DFT results

## InCsS2 (R-3m)
r2SCAN results
effective mass of electrons: 0.24 mₑ

## MoSeTe (P-1)
rev-vdW-DF2 results
atomic volume: 24 Å3/atom

## MgV2TaO6 (R3)
r2SCAN results
unit-cell parameter a: 5.128 Å
lattice parameter c: 14.13 Å
mass per unit volume: 6.242 g/cc
average nearest-neighbor distance ⟨d_NN⟩: 1.996 Å

## NbRb2SeCl5 (I4mm)
PBEsol results
hole effective mass (harmonic mean over directions): 1.234 mₑ
median of the optical transition energies: 5.489 eV

## C5H9F4Hg2NO2 (P1)
r2SCAN+D3(BJ) results
effective mass of electrons: 1.39 mₑ

## Ni6Sc4SiGe (P-3m1), ε_[11-20] = -1.6%, uniaxial
r2SCAN results
average strain perpendicular to the loading direction: 0.366 %

## SrB2S4 (R-3)
r2SCAN results
formation energy per atom: -1.1 eV atom⁻¹

## CH4N2O (Pnma)
B3PW91 results
calculated electronic band gap: 7.3 eV

## Al3InN4 (R3m)
PET-OMAD-S (machine-learned potential) results
formation energy per atom: -1.0 eV atom⁻¹

## CuRb5As2 (R-3m), constrained to the Cs5CuAs2 lattice
HSE12s results
calculated electronic band gap: 0.7 eV

## Mg3Y2Si2 (C2/m)
LDA results
calculated electronic band gap: 0.0 eV

## SnGa5Ba5 (P-6m2), under biaxial strain of +1.2% in the (0001) plane
r2SCAN+D3(BJ) results
atomic volume: 31 Å3/atom

## Mo2W6Cr3 (C2/m)
r2SCAN results
atomic volume: 15 Å3/atom

## PtMn3 (Pm-3n), 120° spin configuration
LDA results
remark: doubtful
ΔE vs. the calculation with initially parallel spins: -5.730 meV per Mn atom

## B7Bi3As2Sb2 (R3m)
HSE06 results
remark: doubtful: it includes the strain energy of another functional's geometry
formation energy per atom: 0.5 eV atom⁻¹

## OsCaSrH6 (F-43m)
MACE-MPA-0 (machine-learned potential) results
bulk modulus: 60 GPa